DFT results

an isolated Co adatom at the B-type step (triangular microfacet) on Pd(111) was studied in transition-state theory on PBEsol (remark: the same calculation in r2SCAN+rVV10 missed its lab check on barriers; the adatom is metastable, as it's lower once it enters or rearranges the surface; the prefactor is assumed, and may be tenfold off; only a scale, as the barrier is under 3 kT), where its kex,down per path (T = 250 °C) equals 2.1e+11 s⁻¹ and its kex,down per path (T = 400 °C) equals 3.8e+11 s⁻¹.
a single Cu adatom at an A step (with a square microfacet) of Mg(0001) was studied in transition-state theory on PBEsol with r2SCAN+rVV10's prefactor (remark: the same calculation in r2SCAN+rVV10 missed its lab check on barriers; the adatom is metastable, as it's lower once it enters or rearranges the surface; the prefactor is assumed, and may be tenfold off; only a scale, as the barrier is under 3 kT), where its kex,down per path (T = 25 °C) equals 3.7e+11 s⁻¹, its kex,down per path (T = 100 °C) equals 4.7e+11 s⁻¹, its kex,down per path (T = 250 °C) equals 6.1e+11 s⁻¹ and its kex,down per path (T = 400 °C) equals 7.1e+11 s⁻¹.
a single Cu adatom at an A step (with a square microfacet) of Zr(0001) was studied in transition-state theory on r2SCAN+rVV10 with PBEsol's prefactor (remark: this method missed its lab check on barriers; the slab's magnetism may be an artefact; the prefactor is assumed, and may be tenfold off), where its kex,down per path (T = 25 °C) equals 2.1e+06 s⁻¹, its kex,down per path (T = 100 °C) equals 3.3e+07 s⁻¹, its kex,down per path (T = 250 °C) equals 7.7e+08 s⁻¹ and its kex,down per path (T = 400 °C) equals 4.3e+09 s⁻¹.
a lone Fe adatom at a square-microfaceted A step on Hf(0001) was studied in transition-state theory on PBEsol (remark: the same calculation in r2SCAN+rVV10 missed its lab check on barriers; functionals disagree on its spin; the prefactor is assumed, and may be tenfold off), where its kex,down per path (T = 25 °C) equals 1.6e+06 s⁻¹, its kex,down per path (T = 100 °C) equals 3.5e+07 s⁻¹, its kex,down per path (T = 250 °C) equals 1.2e+09 s⁻¹ and its kex,down per path (T = 400 °C) equals 8.3e+09 s⁻¹.
Within transition-state theory on r2SCAN+rVV10, an isolated Ag adatom at the B-type step (triangular microfacet) on Al(111) (remark: this method missed its lab check on barriers; the prefactor is assumed, and may be tenfold off) is found to have a kex,down per path (T = 25 °C) of 5.2e+10 s⁻¹.
a single Zn adatom at a B step (with a triangular microfacet) of Ag(111) was studied in transition-state theory on r2SCAN+rVV10 (remark: this method missed its lab check on barriers; the prefactor is assumed, and may be tenfold off), where its kex,down per path (T = 25 °C) equals 4e+10 s⁻¹.
a single Hf adatom at an A step (with a square microfacet) of Re(0001) was studied in transition-state theory on PBEsol with r2SCAN+rVV10's prefactor (remark: the same calculation in r2SCAN+rVV10 missed its lab check on barriers; the prefactor is assumed, and may be tenfold off), where its kex,down per path (T = 25 °C) equals 0.0042 s⁻¹, its kex,down per path (T = 100 °C) equals 3.5 s⁻¹, its kex,down per path (T = 250 °C) equals 7500 s⁻¹ and its kex,down per path (T = 400 °C) equals 530000 s⁻¹.
a lone In adatom at a square-microfaceted A step on Au(111) was studied in transition-state theory on RPBE with r2SCAN+rVV10's prefactor (remark: the same calculation in r2SCAN+rVV10 missed its lab check on barriers; the prefactor is assumed, and may be tenfold off), where its kex,down per path (T = 25 °C) equals 2e+10 s⁻¹ and its kex,down per path (T = 100 °C) equals 4.4e+10 s⁻¹.
a single Cu adatom at a close-packed step on vicinal Nb(110) was studied in transition-state theory on r2SCAN+rVV10 with PBEsol's prefactor (remark: this method missed its lab check on barriers; the program warned about an electronic state; the slab's magnetism may be an artefact; the prefactor is assumed, and may be tenfold off), where its kex,down per path (T = 25 °C) equals 1.4 s⁻¹, its kex,down per path (T = 100 °C) equals 350 s⁻¹, its kex,down per path (T = 250 °C) equals 190000 s⁻¹ and its kex,down per path (T = 400 °C) equals 6.4e+06 s⁻¹.
a single W adatom at a close-packed step on vicinal V(110) was studied in transition-state theory on RPBE with PBEsol's prefactor (remark: the same calculation in r2SCAN+rVV10 missed its lab check on barriers; the adatom is metastable, as it's lower once it enters or rearranges the surface; the prefactor is assumed, and may be tenfold off; only a scale, as the barrier is under 3 kT), where its kex,down per path (T = 25 °C) equals 1.3e+11 s⁻¹, its kex,down per path (T = 100 °C) equals 2.2e+11 s⁻¹, its kex,down per path (T = 250 °C) equals 3.9e+11 s⁻¹ and its kex,down per path (T = 400 °C) equals 5.3e+11 s⁻¹.
an isolated Pd adatom at the B-type step (triangular microfacet) on Zn(0001) was studied in transition-state theory on PBEsol with r2SCAN+rVV10's prefactor (remark: the same calculation in r2SCAN+rVV10 missed its lab check on barriers; the adatom is metastable, as it's lower once it enters or rearranges the surface; the prefactor is assumed, and may be tenfold off; only a scale, as the barrier is under 3 kT), where its kex,down per path (T = 25 °C) equals 1.4e+12 s⁻¹, its kex,down per path (T = 100 °C) equals 1.5e+12 s⁻¹, its kex,down per path (T = 250 °C) equals 1.6e+12 s⁻¹ and its kex,down per path (T = 400 °C) equals 1.6e+12 s⁻¹.
a lone Ir adatom at a square-microfaceted A step on Ni(111) was studied in transition-state theory on RPBE (remark: the same calculation in r2SCAN+rVV10 missed its lab check on barriers; the prefactor is assumed, and may be tenfold off; only a scale, as the barrier is under 3 kT), where its kex,down per path (T = 25 °C) equals 2.7e+11 s⁻¹, its kex,down per path (T = 100 °C) equals 4e+11 s⁻¹, its kex,down per path (T = 250 °C) equals 6.3e+11 s⁻¹ and its kex,down per path (T = 400 °C) equals 8e+11 s⁻¹.